InGaZnO4 [P2/m], interstitial H next to interstitial O, Ga and Zn ordered in rows, charge 0, spin 1/2, about C1 symmetry, nucleus: Zn with 5 O at 1.96 to 2.05 Å, 2.05 Å from the atom with the most spin by PBEsol on HSE06 geometries (remark: this charge is never the stable one) -> zinc-67 nuclear quadrupole coupling constant (NQCC) -16.0 MHz, Voronoi spin population of the atom 0.008 electrons
zinc oxide, F replacing O next to N replacing O, charge +1, spin 1/2, about Cs symmetry, nucleus: Zn with 3 O at 1.95 to 1.97 Å and 1 N at 2.03 Å, 2.03 Å from the atom with the most spin, mean of 2 alike by r²SCAN on HSE06 geometries -> zinc-67 nuclear quadrupole coupling constant (NQCC) 12.7 MHz, Voronoi spin population of the atom 0.055 electrons